Computed values

Calculations on dicarbonyl(cyclopentadienyl)(ethyl)ruthenium adsorbed on a full inhibitor layer of acetic acid (bound by AcOH → C2H3O2* + ½ H2; 5.6 per nm²) on clean TiN(100) (10 Pa gas pressure, 1.78 nm² cell) with transition-state theory on r2SCAN+rVV10 (remark: not checked against measurements; with estimated vibrations) yield a base-10 logarithm of the equilibrium fractional coverage of the intact adsorbate at 250 °C, without reactions of -10.3. With transition-state theory on optB88-vdW//r2SCAN+rVV10, we obtain for MoCl5 adsorbed on a full inhibitor layer of FC6H4NH2 (bound by FC6H4NH2 → C6H5NF* + ½ H2; 2.6 per nm²), less one molecule per cell, on clean (110) facet of Mo (10 Pa gas pressure, 1.54 nm² cell) (remark: not checked against measurements; its electronic state is in doubt; with estimated vibrations) a base-10 logarithm of the equilibrium fractional coverage of the intact adsorbate at 400 °C, without reactions of 0.0. With transition-state theory on rev-vdW-DF2//r2SCAN+rVV10, we obtain for (tert-butyl)phosphine adsorbed on Si0.5Ge0.5(100)-(2×1), with one H on each dimer atom (1.22 nm² cell, gas at 10 Pa) (remark: not checked against measurements; one random arrangement of the alloy) a base-10 logarithm of the equilibrium fractional coverage of the intact adsorbate at 250 °C, without reactions of -9.5. Calculations on bis(ethylbenzene)molybdenum adsorbed on α-cristobalite SiO2(101) with a surface Si-H density of 4.9 nm⁻² (10 Pa gas pressure, 1.63 nm² cell) with transition-state theory on HSE06-D3(BJ)//r2SCAN+rVV10 (remark: not checked against measurements) yield a base-10 logarithm of the equilibrium fractional coverage of the intact adsorbate at 250 °C, without reactions of -7.7. With transition-state theory on HSE06-D3(BJ)//r2SCAN+rVV10, we obtain for tetrakis(dimethylamido)hafnium adsorbed on a full inhibitor layer of butanethiol (bound by BuSH → C4H9S* + H*; 0.8 per nm²) on clean a-HfO2 surface (10 Pa gas pressure, 1.19 nm² cell) (remark: not checked against measurements; one patch of a glass that a learned potential made; with estimated vibrations) a base-10 logarithm of the equilibrium fractional coverage of the intact adsorbate at 250 °C, without reactions of 0.0. Calculations on (2,4-dimethylpentadienyl)(ethylcyclopentadienyl)ruthenium adsorbed on a full inhibitor layer of acetylacetone (enol) (bound by Hacac → C5H7O2* + ½ H2; 2.7 per nm²), less one molecule per cell, on clean (111) facet of Cu (10 Pa gas pressure, 1.48 nm² cell) with transition-state theory on r2SCAN+rVV10 (remark: not checked against measurements; with estimated vibrations) yield a base-10 logarithm of the equilibrium fractional coverage of the intact adsorbate at 250 °C, without reactions of -4.8. Calculations on H2 adsorbed on disordered RuO2 layer on Ru(0001), with 3.8 OH per nm² (a model of ruthenium's native oxide), carrying the product of O-H* + MoO2Br2 → O-MoO2Br* + HBr (10 Pa gas pressure, 1.57 nm² cell) with transition-state theory on r2SCAN+rVV10 (remark: not checked against measurements; one patch of a glass that a learned potential made) yield a base-10 logarithm of the equilibrium fractional coverage of the intact adsorbate at 250 °C, without reactions of -7.5. With transition-state theory on r2SCAN+rVV10, we obtain for HfCl4 adsorbed on a full inhibitor layer of (dimethylamino)trimethylsilane (bound by SiMe3(NMe2) → SiC3H9* + C2H6N*; 1.1 per nm²), less one molecule per cell, on Ru(0001) surface covered by a quarter monolayer of oxygen on hcp sites in a (2×2) pattern (10 Pa gas pressure, 1.76 nm² cell) (remark: not checked against measurements; with estimated vibrations) a base-10 logarithm of the equilibrium fractional coverage of the intact adsorbate at 250 °C, without reactions of 0.0.